Calculated properties

Q: What does r²SCAN, from the Fermi surface give for SnSiP [P-3m1, No. 164]?
A: The mean plasma frequency is 4.68 eV.

Q: What does r²SCAN, from the Fermi surface give for Mn3AgAu [I4mm, No. 107]?
A: The mean plasma frequency is 4.14 eV.